1. OH⁻ formation from RuCl3(OH) by gas-phase DEA with loss of neutral RuCl3: ωB97M-V//ωB97X-D3(BJ) (remark: not checked against measurements) thermodynamic threshold energy at 0 K 0.88 eV
2. the gas-phase dissociative ionization e⁻ + RuH2(CO)4 → RuH2(CO)3 + CO⁺ + 2 e⁻: B2GP-PLYP-D3(BJ)//ωB97X-D3(BJ) (remark: not checked against measurements) thermodynamic threshold energy at 0 K 15.70 eV
3. GeH3⁻ formation from GeH(GeH3) by gas-phase DEA with loss of neutral GeH: CCSD(T)//ωB97X-D3(BJ) (remark: not checked against measurements) thermodynamic threshold energy at 0 K 0.72 eV
4. gas-phase ion-pair formation e⁻ + GeH3(SiMe3) → GeH3⁻ + SiMe3⁺ + e⁻: r2SCAN-D4//ωB97X-D3(BJ) (remark: not checked against measurements) thermodynamic threshold energy at 0 K 7.77 eV
5. gas-phase dissociative ionization e⁻ + AlCl3(PMe3) → AlCl3⁺ + PMe3 + 2 e⁻: r2SCAN-D4//ωB97X-D3(BJ) (remark: not checked against measurements) thermodynamic threshold energy at 0 K 12.76 eV
6. electron-induced heterolytic cleavage B(CF3)Cl2 → B(CF3)Cl⁺ + Cl⁻ in the gas phase: ωB97M-V//ωB97X-D3(BJ) (remark: not checked against measurements) thermodynamic threshold energy at 0 K 9.77 eV
7. the gas-phase dissociative electron attachment e⁻ + SiI(NMe2) → Si(NMe2) + I⁻: ωB97M-V//ωB97X-D3(BJ) (remark: not checked against measurements) thermodynamic threshold energy at 0 K 0.09 eV
8. gas-phase dissociative electron attachment e⁻ + Ir(hfac) → Ir⁻ + hfac, hfac: hexafluoroacetylacetonato: ωB97M-V//ωB97X-D3(BJ) (remark: not checked against measurements) thermodynamic threshold energy at 0 K 1.95 eV
9. gas-phase dissociative electron attachment e⁻ + BCl3(SMe2) → BCl3⁻ + Me2S: B2GP-PLYP-D3(BJ)//ωB97X-D3(BJ) (remark: not checked against measurements) thermodynamic threshold energy at 0 K 0.21 eV
10. the gas-phase ion-pair formation e⁻ + ReO2Cl3 → ReOCl3⁺ + O⁻ + e⁻: ωB97M-V//ωB97X-D3(BJ) (remark: not checked against measurements) thermodynamic threshold energy at 0 K 11.75 eV
11. dissociative ionization of gaseous SnCl2(OH) into SnCl(OH) + Cl⁺ + 2 e⁻ by electron impact: r2SCAN-D4//ωB97X-D3(BJ) (remark: not checked against measurements) thermodynamic threshold energy at 0 K 14.99 eV
12. gas-phase dissociative ionization e⁻ + InMe2(CH2SiMe3) → InMe2 + CH2SiMe3⁺ (rearranged) + 2 e⁻: PBE0-D3(BJ)//ωB97X-D3(BJ) (remark: not checked against measurements) thermodynamic threshold energy at 0 K 9.05 eV
13. the gas-phase ion-pair formation e⁻ + InMe2(Me-amd) → InMe2⁺ + Me-amd⁻ + e⁻, Me-amd: N,N'-dimethylacetamidinato: ωB97M-V//ωB97X-D3(BJ) (remark: not checked against measurements) thermodynamic threshold energy at 0 K 7.78 eV
14. electron-induced heterolytic cleavage GeClBr3 → GeClBr2⁺ + Br⁻ in the gas phase: CCSD(T)//ωB97X-D3(BJ) (remark: not checked against measurements) thermodynamic threshold energy at 0 K 8.04 eV
15. electron-induced heterolytic cleavage HNO → NO⁺ + H⁻ in the gas phase: CCSD(T)//ωB97X-D3(BJ) (remark: not checked against measurements) thermodynamic threshold energy at 0 K 10.49 eV
16. the gas-phase ion-pair formation e⁻ + ZrCpCl3 → ZrCpCl2⁺ + Cl⁻ + e⁻: r2SCAN-D4//ωB97X-D3(BJ) (remark: not checked against measurements) thermodynamic threshold energy at 0 K 8.07 eV
17. electron-impact ion-pair formation from gas-phase TiF2(NH3) producing TiF2⁻ and NH3⁺: PBE0-D3(BJ)//ωB97X-D3(BJ) (remark: not checked against measurements) thermodynamic threshold energy at 0 K 10.41 eV
18. the gas-phase dissociative ionization e⁻ + MoCl4I → MoCl3I + Cl⁺ + 2 e⁻: CCSD(T)//ωB97X-D3(BJ) (remark: not checked against measurements; some of this molecule's thresholds have a large triples correction) thermodynamic threshold energy at 0 K 14.80 eV
19. gas-phase EI fragmentation of Ca(allyl) giving [allyl]⁺ + Ca + 2e⁻: PBE0-D3(BJ)//ωB97X-D3(BJ) (remark: not checked against measurements) thermodynamic threshold energy at 0 K 9.82 eV
20. dissociation of an isolated PH2(CF3) molecule into PH(CF3) and H⁻ upon capture of a free electron: B2GP-PLYP-D3(BJ)//ωB97X-D3(BJ) (remark: not checked against measurements) thermodynamic threshold energy at 0 K 2.90 eV
21. the gas-phase dissociative ionization e⁻ + tmeda → (CH3)2NCH2CH2N(CH2)CH3 + H⁺ + 2 e⁻, parent molecule: tetramethylethylenediamine: CCSD(T)//ωB97X-D3(BJ) thermodynamic threshold energy at 0 K 17.50 eV
22. the gas-phase dissociative ionization e⁻ + i-C3F7I → CF3CFI⁺ + CF3 + 2 e⁻, parent molecule: heptafluoro-2-iodopropane: B2GP-PLYP-D3(BJ)//ωB97X-D3(BJ) (remark: this method's mean absolute error is over its lab check's limit) thermodynamic threshold energy at 0 K 12.18 eV
23. dissociative ionization of gaseous RuO(OH)2 into Ru(OH)2 + O⁺ + 2 e⁻ by electron impact: CCSD(T)//ωB97X-D3(BJ) (remark: not checked against measurements; a large triples correction; a ground state's spin is unsure) thermodynamic threshold energy at 0 K 18.21 eV
24. gas-phase dissociative ionization e⁻ + Rh(MeCp)(CO) → Rh(MeCp)⁺ + CO + 2 e⁻: ωB97M-V//ωB97X-D3(BJ) (remark: not checked against measurements; a ground state's spin is unsure) thermodynamic threshold energy at 0 K 8.09 eV